Computed values

a-InGaZnO$_{4}$, Zn atom (neighbours O at 1.97, 2.02, 2.03 and 2.21 Å; H at 1.75 Å; nearest metal Zn at 2.85 Å; 1.75 Å from the defect) at interstitial H (charge -1; as H on metal; nearest metals Zn at 1.8 Å, In at 1.8 Å, In at 2.6 Å, In at 3.2 Å and Ga at 3.3 Å); r2SCAN (remark: such values missed their lab check; a learned potential made the glass; usually not the lowest form at this charge; includes a lasting rearrangement of the glass; the sign means little, as η is near 1); quadrupole coupling C_Q of ⁶⁷Zn: 14.3 MHz; field-gradient asymmetry η: 0.95
a-HfO$_{2}$ with a surface OH coverage of 6.7 per nm², reaction O-H* + Hf(MeCp)2Me(OMe) → O-Hf(MeCp)2(OMe)* + CH4 (Hf(MeCp)2Me(OMe) = methoxo(methyl)bis(methylcyclopentadienyl)hafnium) at a full inhibitor layer of aniline (bound by aniline + OH* → C6H6N* + H2O; 4.2 per nm²), less one molecule per cell,, 1.19 nm² cell, gas at 10 Pa; transition-state theory on optB88-vdW//r2SCAN+rVV10 (remark: not checked against measurements; a surface atom is drawn up, over an unknown barrier; an unconfirmed saddle; one patch of a glass that a learned potential made; with estimated vibrations); log10 of the net rate per site in s⁻¹, ignoring competing reactions (150 °C): -18.8; log10 of the net rate per site in s⁻¹, ignoring competing reactions (250 °C): -16.1; log10 of the net rate per site in s⁻¹, ignoring competing reactions (350 °C): -14.3
Ru(C2H5)Cp(CO) adsorbed on Ru(10-15); rev-vdW-DF2 (remark: this method missed its lab check); formation energy (against Ru(s), CH4(g), H2O(g) and H2(g)): 5.36 eV
GaN(0001), with OH on three in four of the top Ga atoms and H2O on the rest, after replacing 2.9 OH per nm² by Cl, reaction OH(surface) + HCl(g) → Cl(surface) + H2O(g), 1.05 nm² cell; HSE06//r2SCAN+rVV10 (remark: not checked against measurements; the polar slab has an unscreened field; the starting surface has a lower form); mean reaction energy (from zero up to this coverage): -0.53 eV; mean reaction energy (from 1.0 per nm² up to this coverage): -0.49 eV
Pt(111) with 8.4×10¹⁴ F/cm² on its terrace, etch step *PtF4 + *F → PtF5(g) (the Pt is an adatom, and takes F from the terrace), 1.07 nm² cell; r2SCAN+rVV10 (remark: its electronic state is in doubt); zero-point correction to the activation barrier: -0.01 eV
wurtzite ZnO containing 25 at.% beryllium relative to total cations, stress-free, one quasi-random Zn36Be12O48 cell, single domain; r2SCAN+rVV10 (remark: this method missed its lab check); piezoelectric constant d31: -4.1 pm/V; piezoelectric constant d15: -8.7 pm/V
In$_{2}$O$_{3}$ (Ia-3) at a substitutional Ti doping level of 1.9×10²¹/cm³ (6.25% of In positions), periodic array of neutral dopants, site beside 6 O, at the undoped r2SCAN lattice, site symmetry 2, no spin-orbit coupling; TASK on r2SCAN geometries (remark: not checked against measurements; another form is close in energy, and other methods may prefer it; dopant states pin the Fermi level, so the carrier count is an estimate); shift of the valence band edge on doping (aligned at the host's cores): -0.060 eV; spectral weight kept by the valence band edge: 86 %; share of the valence band edge on Ti: 0.1 %; shift of the conduction band edge on doping (aligned at the host's cores): 0.035 eV; spectral weight kept by the conduction band edge: 96 %; share of the conduction band edge on Ti: 1.1 %
fluorinated bixbyite In$_{2}$O$_{3}$(111) with 3.4 bridging F per nm², after 3.4 O per nm² were each swapped for 2 F, 1.78 nm² cell; r2SCAN+rVV10 (remark: a rebuilt layer, which a real surface needn't reach); highest occupied level of the slab (relative to vacuum): -7.53 eV; lowest unoccupied level of the slab (relative to vacuum): -5.74 eV
gaseous Zn(O2CH)2⁻, doublet, rearranged, anion of: bis(formato)zinc; ωB97X-D3(BJ); zero-point energy: 1.237 eV
bcc Mo(110) / C11b WSi2(110) junction, listed from the bottom up, matched at 10:4 surface cells, strained by up to 0.7%, each crystal's close-packed rows turned from the last one's by 5°; RPBE (remark: the same calculation in r2SCAN missed its lab check; an idealized interface; a lower structure may exist); work of adhesion (between the lower Mo and the upper WSi2): 3.92 J/m²
amorphous indium gallium zinc oxide with an atomic ratio of In:Ga:Zn = 2:1:1, O atom (bonded to 2 Ga and 2 Zn; 2.62 Å from the defect) at an O vacancy holding one H (charge +1; as H on metal; the missing O was bonded to 2 Ga and 1 Zn; nearest metals Ga at 1.9 Å, Zn at 1.9 Å, Ga at 2.4 Å, Ga at 2.4 Å and Ga at 3.4 Å); r2SCAN (remark: not checked against measurements; a learned potential made the glass; without the cell's charged background, about 0.2 eV higher per unit of positive charge; with the core hole its sign may differ); initial-state O 1s binding-energy shift (relative to its element's mean in the defect-free film): 0.48 eV; initial-state O 1s binding-energy shift (relative to the same atom without the defect): 0.07 eV
Si-terminated PtSi(011) slab (axes b < a < c) carrying adsorbed SiCl$_{3}$N(CH$_{3}$)$_{2}$; rev-vdW-DF2 (remark: this method missed its lab check on binding energies); harmonic free energy of adsorption at 10 Pa (200 °C): 0.58 eV; harmonic free energy of adsorption at 10 Pa (300 °C): 0.88 eV; harmonic free energy of adsorption at 10 Pa (400 °C): 1.17 eV
the gas-phase reaction HfF2Cl2 → HfFCl2 + F; a collision-limit estimate on PBE0-D3(BJ) (remark: not checked against measurements); log10 of an upper bound on the high-pressure rate constant in s⁻¹ (200 °C): -54.0; log10 of an upper bound on the high-pressure rate constant in s⁻¹ (300 °C): -41.6; log10 of an upper bound on the high-pressure rate constant in s⁻¹ (400 °C): -32.9
equilibrium [GeF$_{4}$(H$_{2}$O)$_{2}$](aq) + F⁻(aq) ⇌ [GeF$_{5}$(H$_{2}$O)]⁻(aq) + H$_{2}$O; ωB97M-V/SMD//B3LYP-D4 with no outer waters (remark: this method missed its lab check; the method's mean absolute error on like measurements is 8.1 log units); log10 of the binding constant at 25 °C: 21.1; standard Gibbs energy of reaction at 25 °C: -120.4 kJ/mol
ZnTe (zinc telluride) (space group F$\bar{4}$3m), hexagonal stacking inclusion, four layers thick, on (111), both faces together, repeated every 57 Å; HSE06 on r2SCAN geometries (remark: not checked against measurements; a shift away from the gap comes only from the repetition); calculated band gap narrowing: 0.005 eV; valence band edge relative to the perfect crystal's: 0.018 eV; conduction band edge relative to the perfect crystal's: 0.013 eV
Ir(111) (clean surface), Zn atom (in C2H5Zn; bonded to C, and to 3 Ir of the surface) of reacted ZnEt2 (split into C2H5Zn (on Ir) and C2H5 (on Ir)), coverage 0.98 per nm²; RPBE ΔSCF on r2SCAN+rVV10 geometries (remark: not checked against measurements; other products may be lower); core-level Zn 2p3/2 binding-energy shift (relative to Zn bonded to 2 C in gaseous ZnEt2, after adding the adsorbate-free surface's work function): -2.14 eV
gas-phase reaction Si(NEt2)(OMe)3 → Si(NEt2)(OMe)2 + OMe; PBE0-D3(BJ); Si-O distance to the leaving ligand in the reactant: 1.636 Å; total Wiberg-Mayer bond order to the leaving ligand: 0.74; relaxed force constant of the bond that breaks: 468 N/m; Bader charge on the leaving ligand in the reactant: -0.83 e; electronic dissociation energy to unrelaxed fragments: 508 kJ/mol
dissociation of adsorbed SiHF into adsorbed SiH and F on Mo/Si-terminated tetragonal MoSi$_{2}$(110); harmonic transition-state theory on r2SCAN+rVV10//rev-vdW-DF2 (remark: the same calculation in rev-vdW-DF2 missed its lab check on barriers); log10 of the forward rate constant in s⁻¹ (200 °C): 3.4; log10 of the forward rate constant in s⁻¹ (300 °C): 5.0; log10 of the forward rate constant in s⁻¹ (400 °C): 6.2; log10 of the backward rate constant in s⁻¹ (300 °C, per site at unit coverages): 7.5
the aqueous equilibrium [Zr(OH)4(H2O)2] + C5H8O2 ⇌ [Zr(C5H7O2)(OH)3(H2O)] + 2 H2O, ligand, in any protonation state: acetylacetonate; LC-ωPBE-D3(BJ)/SMD//B3LYP-D4 with no outer waters (remark: not checked against measurements, and ωB97M-V/SMD's mean absolute error on binding constants is 8.1 log units); log10 of the equilibrium constant at 25 °C: 7.0
interstitial H in amorphous In-Ga-Zn oxide (In:Ga:Zn = 1:4:1), mean over samples; r2SCAN (remark: a learned potential made the glass; the activation energy is too high, to judge by measurements); long-range migration barrier from the deepest site (charge +1): 1.42 eV
fluorinated monoclinic ZrO2(-111), with 18.0 F per nm², etch step *ZrF4 + *O + HF(g) + H2O(g) → *ZrF4-F + *O-H + H2O(g) (HF splitting its H-F bond over ZrF4 and O, with H2O as the proton's relay), at a site with one Zr that starts bonded to O at 1.97, O at 1.99, O at 2.24, F at 2.02, F at 2.07, F at 2.16 and F at 2.36 Å, 1.33 nm² cell; HSE06-D3(BJ)//r2SCAN+rVV10 (remark: not checked against measurements; the surface is metastable, as it has a lower form); reaction energy (from the separated reactants to the separated products): 0.52 eV
the reaction chd* → cyclo[CH2CHCHCHCHCH]* + H* on Si-terminated Mo5Si3(110), chd: 1,3-cyclohexadiene; RPBE//rev-vdW-DF2 (remark: not checked against measurements); reaction energy (each species adsorbed separately): 0.30 eV
tetragonal (P42/nmc) ZrO2 with Ga on 6.25% of the cation sites and compensating vacancies on 1.56% of the O sites, stress-free, one quasi-random Zr30Ga2O63 cell; HSE06 (remark: not checked against measurements); shortest edge of the pseudocubic cell: 5.064 Å; middle edge of the pseudocubic cell: 5.065 Å; longest edge of the pseudocubic cell: 5.194 Å
gallium(III) antimonide-I, Sb-site H; r2SCAN+rVV10 with HSE06 band edges (remark: a further charge may be stable); lowest stable charge: -2 e